Formula; Functional; Remark; Mixing energy relative to Ni and Fe in the Fm-3m structure [meV per atom]
tetrataenite (FeNi); MEAM (force field); doubtful: the cell and its end members may not have kept one structure; -83.61